r2SCAN+rVV10 run on a-O0.6364Zr0.1818Al0.1818 (remark: a learned potential made the glass; this method failed its lab check; its conductivities tend to be low) finished: κ_AF(600 K) = 1.35 W/mK